DFT results

formula & space group & system & method & E$_{form}$ [eV] \\
\hline
In8P3As5 & R3m & neutral As-on-P antisite (site 2 of 3), 48-atom cell, from the pure elements & r2SCAN meta-GGA & -0.1 \\